Computed values

compound; space group; system; functional; remark; result
Ti2Rh2SbAs; Pm, monoclinic; nitrogen replacing arsenic (N_As), crystallographic site 1a located at 0.25, 0, 0.24; HSE06; -; "(0/-) thermodynamic transition level above the valence band edge 0.00 eV; (0/-) thermodynamic transition level below the conduction band edge 1.49 eV; (-/2-) thermodynamic transition level above the valence band edge 0.82 eV; (-/2-) thermodynamic transition level below the conduction band edge 0.67 eV; (2-/3-) thermodynamic transition level above the valence band edge 0.86 eV; (2-/3-) thermodynamic transition level below the conduction band edge 0.64 eV"
alpha-alumina; R-3c, rhombohedral; chlorine-vacancy pair (Cl_O–V_Al); PBE0; Cl_O–v_Al can rearrange into a lower defect; "(+/0) thermodynamic transition level above the valence band edge 1.69 eV; (0/-) thermodynamic transition level above the valence band edge 2.09 eV; (-/2-) thermodynamic transition level above the valence band edge 2.45 eV"